Simulation summary

[r²SCAN] tetragonal NbGa₃(112) surface [I4/mmm]: vacuum work function = 4.3 eV
[r²SCAN] Ba6BiP3 [P21/m], (10-3) surface: vacuum work function = 2.0 eV